Simulation summary

ReVSi₄ (C2/m), (100) facet, 11.5 Å film
functional: PBEsol
mean distance to the nearest neighbour: 2.509 Å
distance between the film's outermost nuclei: 10.16 Å
shortest distance between two atoms: 2.489 Å

ordered PdSi₀.₅Ge₀.₅ (Pmc2₁)
functional: r2SCAN
remark: doubtful: it includes the strain energy of another functional's geometry
energy of mixing from PdSi and PdGe in the Pnma structure: 14.24 meV/atom

iron(III) antimonate (Cmmm), Vac_Fe× center, 24-atom cell, from the pure elements
functional: PBEsol
remark: doubtful
formation energy: 4.7 eV

α′-InAg₃, Cd_Ag center, 1 in 24
functional: PBEsol
remark: doubtful
substitution energy: 0.1 eV

PdCo₃GeSi₃ (R3), Zn_Ge center, 1 in 4
functional: PBEsol
substitution energy: -0.5 eV

half-Heusler PdScSb (F4̄3m)
functional: MACE-MPA-0 (machine-learned potential)
shear modulus (Hill average): 35.21 GPa
Young's modulus (Hill average): 94.14 GPa
elastic constant C11: 127.8 GPa
elastic constant C12: 80.25 GPa
elastic constant C44: 45.81 GPa
Poisson's ratio (Hill average): 0.337

Li3FeF6 (P-31m)
functional: WC
largest spin moment on one atom: 4.120 μB

GeSi3O8 (P2/m), Al substituting for Si (site 1 of 2), 1 in 12
functional: PBEsol
lattice constant a: 4.259 Å
lattice constant b: 2.740 Å
lattice constant c: 8.543 Å
mean distance from the doped site to its 6 nearest neighbours: 1.871 Å
change in volume per atom: 0.902 %

ordered InP₀.₅Sb₀.₅ (P3m1), (112̄0) facet, 8.9 Å film
functional: r2SCAN
ionization potential: 5.2 eV

AgCu (C2/m), (001) surface, 8.6 Å film
functional: r2SCAN
surface energy: 1.2 J/m²

TiAg₄S₄ (I4̄2m)
functional: PET-MAD-S 1.6 (machine-learned potential)
shear modulus (Hill average): 13.97 GPa
Young's modulus (Hill average): 37.96 GPa
elastic constant C11: 80.73 GPa
elastic constant C12: 43.77 GPa
elastic constant C13: 32.77 GPa
elastic constant C33: 45.92 GPa

bismuth monophosphide (R3m), (112̄0) facet, 12.2 Å film
functional: PW91
electron affinity: 4.3 eV

ReAgLiI₆ (R3), 2D slab, 1 layer
functional: LDA
electron affinity: 5.6 eV

Ga2AlAs3 (Imm2), (010) surface, 6.0 Å film
functional: PBEsol
calculated band gap: 0.2 eV

sodium hydrogen fluoride (I4/mcm), Vac_Na× center, 32-atom cell, from the pure elements
functional: TPSS
remark: doubtful: it includes the strain energy of another functional's geometry
formation energy: 6.5 eV

NiPtTi₂Si₂ (P2₁/m)
functional: MACE-MPA-0 (machine-learned potential)
volume: 14 Å³ per atom